## Cu (Fm-3m, No. 225), (111) cleavage through a layer of substitutional Pt on Cu sites, 4.52 Pt per nm² or 1 per 4 primitive cells of the plane, neutral cell, cut between atomic planes 2.06 Å apart
RPBE on rescaled r2SCAN geometries results
remark: the same calculation in r2SCAN missed its lab check
segregation energy per Pt atom from the bulk to the relaxed fracture surface (negative for an embrittler): -0.04 eV
relative shift of the relaxed separation work from the pure-crystal value: -1.2 %